Simulation summary

Ru at the Σ13 (431)[-111] symmetric tilt grain boundary in fcc Cu (1.02 solute atoms per nm²) was studied in RPBE (remark: the same calculation in r2SCAN missed its lab check), where its minimum segregation energy over all sites, relative to the most stable bulk Cu site (negative if bound) equals 0.01 eV.